Calculated properties

SrPd2Bi2 [P4/nmm, tetragonal] by r2SCAN+rVV10 -> net transport spin polarization along the majority-spin direction 0.0 %, rms Fermi velocity 5.68 10⁵ m/s, lowest Drude plasma frequency in any crystal direction 2.28 eV, ρ0λ 19.5 10⁻¹⁶ Ω m², resistivity–mean free path product along the most favorable axis 15.0 10⁻¹⁶ Ω m², resistivity × electron MFP, worst axis 49.5 10⁻¹⁶ Ω m²